{"compound": "Sc₄RuGa₃", "space_group": "P4/mmm", "method": "r2SCAN meta-GGA", "states at the Fermi level per eV per atom of its element (Sc 3d)": 0.49, "states at the Fermi level per eV per atom of its element (Ru 4d)": 0.12, "states at the Fermi level per eV per atom of its element (Ga 4s)": 0.032, "states at the Fermi level per eV per atom of its element (Ga 4p)": 0.16}
{"compound": "Mn₂CrGa", "space_group": "P4/mmm", "method": "r2SCAN meta-GGA", "states at the Fermi level per eV per atom of its element (Mn 3d)": 0.31, "states at the Fermi level per eV per atom of its element (Cr 3d)": 0.57, "states at the Fermi level per eV per atom of its element (Ga 4s)": 0.082, "states at the Fermi level per eV per atom of its element (Ga 4p)": 0.24}
{"compound": "CaMg₃Cu₈", "space_group": "R3m", "method": "r2SCAN meta-GGA", "states at the Fermi level per eV per atom of its element (Ca 3d)": 0.56, "states at the Fermi level per eV per atom of its element (Cu 3d)": 0.095}
{"compound": "AgGeS2", "space_group": "Pmn21", "method": "r2SCAN meta-GGA", "states at the Fermi level per eV per atom of its element (Ag 4d)": 0.079, "states at the Fermi level per eV per atom of its element (Ge 4s)": 0.15, "states at the Fermi level per eV per atom of its element (Ge 4p)": 0.15, "states at the Fermi level per eV per atom of its element (S 3p)": 0.20}
{"compound": "Y₃Rh₂", "space_group": "P-3m1", "method": "r2SCAN meta-GGA", "states at the Fermi level per eV per atom of its element (Y 4d)": 0.63, "states at the Fermi level per eV per atom of its element (Rh 4d)": 0.12}
{"compound": "Ta₄Rh₅", "space_group": "I4/mmm", "method": "r2SCAN meta-GGA", "states at the Fermi level per eV per atom of its element (Ta 5d)": 0.96, "states at the Fermi level per eV per atom of its element (Rh 4d)": 0.56}
{"compound": "WMn3B4", "space_group": "Pm", "method": "r2SCAN meta-GGA", "states at the Fermi level per eV per atom of its element (W 5d)": 0.33, "states at the Fermi level per eV per atom of its element (Mn 3d)": 0.40, "states at the Fermi level per eV per atom of its element (B 2p)": 0.067}
{"compound": "K4InNp3Se8", "space_group": "R-3m", "method": "r2SCAN+rVV10", "states at the Fermi level per eV per atom of its element (In 5s)": 0.036, "states at the Fermi level per eV per atom of its element (In 5p)": 0.003, "states at the Fermi level per eV per atom of its element (Np 6d)": 0.015, "states at the Fermi level per eV per atom of its element (Np 5f)": 0.45, "states at the Fermi level per eV per atom of its element (Se 4p)": 0.035}